First-principles data

Q³ α-cristobalite SiO2(101) surface (4.9 SiOH nm⁻²), band of the Si-O stretch of O bonded to Hf and Si (mixed with the Hf-O stretch of O bonded to Hf and Si; motion of the slab's own bonds; one mode per cell) at the reacting site after the step O-Hf(C5H5)(OH)2* + H2O → O-Hf(OH)3* + CpH (earlier: HfCp(NMe2)3 binds at O-H and loses NMe2 as HNMe2, then H2O replaces the grafted group's NMe2 with OH, releasing HNMe2 (twice)), 1.6 nm² cell by rev-vdW-DF2 (remark: not checked against measurements; the product may have lower forms) → infrared band strength per cell for out-of-plane polarisation 200 km/mol
bare Ru(0001), band of the antisymmetric deformation of CH3 bonded to N (the higher in wavenumber of 2 such; one mode per cell) at the reacting site after the step NMe2* → MeN=CH2* + H* (earlier: NMe2 is adsorbed alone), 1.0 nm² cell by DFT-PBEsol (remark: not checked against measurements; the product may have lower forms) → infrared band strength per cell for out-of-plane polarisation 4.2 km/mol
β-Si3N4(0001) with 6.0 NH2/nm² and 6.0 NH/nm², band of the Si-N stretch of NH2 bonded to Hf and Si (2 modes per cell) at the reacting site after the step N-HfCl(NH2)2* + NH3 → N-Hf(NH2)3* + HCl (earlier: HfCl4 binds at N-H and loses Cl as HCl, then NH3 replaces the grafted group's Cl with NH2, releasing HCl (twice)), 1.5 nm² cell by DFT-PBEsol (remark: not checked against measurements; the product may have lower forms; less sure, as it couples to atoms that were held) → infrared band strength per cell for out-of-plane polarisation 8.2 km/mol
amorphous InGaZnO4 with 6.9 OH/nm², band of the antisymmetric Si-Cl stretch of Cl bonded to Si (3 modes per cell) at the reacting site before the step O-Si(SiCl3)Cl2* + H2O → O-Si(SiCl3)Cl(OH)* + HCl (earlier: Si2Cl6 binds at O-H and loses Cl as HCl; SiCl3 = trichlorosilyl), 1.2 nm² cell by DFT-PBEsol (remark: not checked against measurements; one small patch, and a learned potential made the glass) → infrared band strength per cell for out-of-plane polarisation 120 km/mol
bare Mo(110), band of the symmetric C-H stretch of CH3 bonded to three Mo (one mode per cell) at the reacting site before the step Me* + H* → CH4 (earlier: CH4 dissociates at a bond to H), 1.1 nm² cell by DFT-PBEsol (remark: not checked against measurements) → infrared band strength per cell for out-of-plane polarisation 0.2 km/mol
Si(110) covered with hydrogen except at the reacting site, band of the bend of SiH bonded to three Si (8 modes per cell) at the reacting site after the step SnCl4(g) → SnCl3* + Cl* (at two bonded surface atoms (bare Si and bare Si)), 1.3 nm² cell by DFT-PBEsol (remark: not checked against measurements; the product may have lower forms) → infrared band strength per cell for out-of-plane polarisation 2.3 km/mol
hydroxylated monoclinic HfO2(001), with 7.6 bridging OH per nm², band of the skeletal bend at Hf bonded to six O (mixed with the skeletal bend at Mo bonded to Cl and five O; Mo-O stretch of O bonded to two Hf and Mo; one mode per cell) at the reacting site after the step O-H* + MoO2Cl2 → O-MoO2Cl* + HCl, 1.1 nm² cell by rev-vdW-DF2 (remark: not checked against measurements; the product may have lower forms; less sure, as it couples to atoms that were held) → infrared band strength per cell for out-of-plane polarisation 32 km/mol
AlN(10-10) with NH2 and H coadsorbed one per site on all first-layer Al and N atoms respectively, band of the scissor of NH2 bonded to Al and Hf (one mode per cell) at the reacting site after the step N-H* + N-Hf(NH2)3* → (N)2Hf(NH2)2* + NH3 (earlier: HfCl4 binds at N-H and loses Cl as HCl, then NH3 replaces the grafted group's Cl with NH2, releasing HCl (three times)), 0.9 nm² cell by DFT-PBEsol (remark: not checked against measurements; the product may have lower forms; rough, from few k-points) → infrared intensity per cell, sum of the two in-plane polarizations 1.6 km/mol
amorphous Al2O3 with 7.2 OH/nm², band of the O-H stretch of hydrogen-bonded OH bonded to two Al (the higher in wavenumber of 2 such; one mode per cell) at the reacting site before the step O-H* + HfCl4 → O-HfCl3* + HCl, 1.1 nm² cell by DFT-PBEsol (remark: not checked against measurements; one small patch, and a learned potential made the glass; other bonds also changed, which the equation doesn't show) → infrared band strength per cell for out-of-plane polarisation 91 km/mol
clean Ge(001)-2×1, band of the rock of SiH2 bonded to C and Ge (mixed with the rock of CH3 bonded to Si; one mode per cell) at the reacting site after the step SiH3CH3(g) → SiH2CH3* + H* (at the two atoms of one dimer (bare Ge and bare Ge)), 2.6 nm² cell by r²SCAN+rVV10 (remark: not checked against measurements; the product may have lower forms) → infrared band strength per cell for out-of-plane polarisation 0.9 km/mol
Ir(111) with fcc-site O at one-quarter-monolayer coverage in a (2×2) arrangement, band of the bend of CH bonded to two C and Ir (mixed with the C-C stretch of CH bonded to two C and Ir; the highest in wavenumber of 6 such; one mode per cell) at the reacting site after the step RuCp2 → Ru(C5H5)* + C5H5*, 1.0 nm² cell by DFT-PBEsol (remark: not checked against measurements; the product may have lower forms) → infrared band strength per cell for out-of-plane polarisation 0.1 km/mol